Computed values

Calculations on an indium-for-magnesium substitution in intermetallic MgPtCu4 [F-43m, no. 216] (1/4 substitution) with r²SCAN+SOC yield a density of states within about 0.4 eV of the Fermi level of 0.356 states/eV per atom.